First-principles data

Within PBE0-D3(BJ)//ωB97X-D3(BJ), the gas-phase dissociative electron attachment e⁻ + 1-C4F8 → CF3CF2CFCF⁻ + F (parent molecule: octafluoro-1-butene) (remark: not checked against measurements) is found to have a thermochemical threshold energy at 0 K of 2.62 eV.